Simulation summary

Task: estimate the SG4 result for BaAsF (space group No. 63) (-2% equibiaxial strain in (001)) (remark: doubtful).
Answer: electronic density of states near the Fermi level (within about 0.2 eV) 0.154 states/eV per atom

Q: What does PBEsol give for Cu3Ir4Sn2 (space group No. 164) (lattice fixed to that of Cu3Ir4Ge2) (remark: without LO-TO splitting)?
A: The highest Γ-point phonon frequency is 266 1/cm.

Q: What does r²SCAN give for Lu3ScC2F4 (space group No. 8) (remark: doubtful: two programs disagree under PBEsol)?
A: The cell parameter a is 14.82 Å.

Task: estimate the r²SCAN result for A7 Sb (+0.5% equibiaxial strain in (11-20)).
Answer: wavenumber of the lowest-lying optical phonon at the Brillouin zone centre (negative if imaginary) 114.2 1/cm

Task: estimate the PBEsol+D3(BJ)-ATM result for BeCdO2 (space group No. 31).
Answer: mean atomic volume 10 Å3/atom

Q: What does PBEsol give for Cs2LaAgBr6 (space group No. 225)?
A: The electron band mass is 0.48 m_0.

Task: estimate the PET-OMat-S (machine-learned potential) result for VRh (space group P2/m) (+2% biaxial strain in the (001) plane) (remark: without LO-TO splitting).
Answer: highest Γ-point phonon frequency 279 1/cm

Task: estimate the GAM result for orthorhombic SrZrO3 (space group No. 62) (+2% equibiaxial strain in (001)).
Answer: one-third of the trace of the high-frequency dielectric tensor 4.536 and polarization-averaged long-wavelength refractive index 2.130